Computed values

| compound | symmetry | system | functional | remark | result |
|---|---|---|---|---|---|
| Pb5SnS3Te3 | P3m1 | - | WC | doubtful: the gap is so narrow that the bands may be inverted | hole mass (harmonic mean over directions) 0.139 m_e |
| AlGa6As7 | No. 160 | - | r2SCAN | - | hole mass (harmonic mean over directions) 0.138 m_e |
| BaNiF6 | No. 166 | +4.5% equibiaxial strain in (0001) | r2SCAN | doubtful | hole mass (harmonic mean over directions) 5.843 m_e |
| Ga2CS | P-4m2 | - | PBEsol | - | hole mass (harmonic mean over directions) 0.315 m_e; shear modulus (Hill average) 66.36 GPa; Young's modulus (Hill average) 166.6 GPa; elastic constant C11 235.9 GPa; elastic constant C12 27.83 GPa |
| BaBiTe2F | No. 12 | - | rVV10 | - | hole mass (harmonic mean over directions) 1.187 m_e |
| KNaSr2Cl6 | No. 146 | +2.25% [11-20] uniaxial strain, lateral dimensions fixed | PBEsol | doubtful | hole mass (harmonic mean over directions) 1.555 m_e |
| Li2GeBr4 | No. 139 | - | rev-vdW-DF2 | - | hole mass (harmonic mean over directions) 0.183 m_e |
| HfSi5N8 | No. 82 | - | GFN1-xTB (tight binding) | doubtful | hole mass (harmonic mean over directions) 3.468 m_e |
| Mg3Cd3S4Se2 | No. 156 | +3% biaxial strain in (0001), no Poisson relaxation | r2SCAN | - | hole mass (harmonic mean over directions) 0.544 m_e; energy relative to the unstrained cell 16.43 meV/atom; mean in-plane stress, positive in tension 3.441 GPa |
| MoWN4 | No. 187 | +3% biaxial strain in (11-20), no Poisson relaxation | PBEsol | - | hole mass (harmonic mean over directions) 0.441 m_e; energy relative to the unstrained cell 48.51 meV/atom; mean in-plane stress, positive in tension 26.07 GPa |
| SrPbNb4O12 | No. 10 | - | PBEsol | doubtful | hole mass (harmonic mean over directions) 2.701 m_e |
| Cs2Rb2Mg4Sb3As | No. 107 | same cell size and shape as Cs2K2Mg4Sb3As | r2SCAN | - | hole mass (harmonic mean over directions) 0.557 m_e; shear modulus (Hill average) 13.10 GPa; Young's modulus (Hill average) 32.96 GPa; elastic constant C11 55.82 GPa; elastic constant C12 7.50 GPa |
| ZrGe2Si3N8 | No. 6 | - | PBEsol | doubtful | hole mass (harmonic mean over directions) 1.389 m_e |
| YZrNO2 | No. 24 | - | r2SCAN | - | hole mass (harmonic mean over directions) 1.055 m_e |
| LiAg2InCl6 | No. 146 | same cell size and shape as LiAg2BiCl6 | r2SCAN-L | doubtful | hole mass (harmonic mean over directions) 2.961 m_e |
| SnTiO3 | No. 87 | - | PBEsol | - | hole mass (harmonic mean over directions) 0.756 m_e |
| Sr4Li3AgTe4F4 | No. 121 | - | PBEsol | doubtful | hole mass (harmonic mean over directions) 0.532 m_e |
| tetragonal zircon BiVO4 | No. 141 | +1.6% equibiaxial strain in (100) | r2SCAN | - | hole mass (harmonic mean over directions) 0.840 m_e; energy relative to the unstrained cell 5.910 meV/atom; mean in-plane stress, positive in tension 4.224 GPa |
| MgCd2Cl6 | No. 12 | same cell size and shape as MgZn2Cl6 | rVV10 | doubtful | hole mass (harmonic mean over directions) 3.072 m_e |
| Rb2VBr2I4 | I4/mmm | - | r2SCAN | - | hole mass (harmonic mean over directions) 0.897 m_e; largest spin moment on one atom 1.153 μB |
| ZrPtS4 | No. 10 | under uniaxial strain of +1% in the [001] direction | optB88-vdW | doubtful | hole mass (harmonic mean over directions) 0.975 m_e |
| PbCdTe2 | R3m | - | r2SCAN | - | hole mass (harmonic mean over directions) 0.492 m_e |
| Al2Se5 | No. 12 | at 1.5 GPa | LDA | - | hole mass (harmonic mean over directions) 0.725 m_e |
| TiO3 | No. 63 | - | r2SCAN+D3(BJ) | doubtful | hole mass (harmonic mean over directions) 3.439 m_e |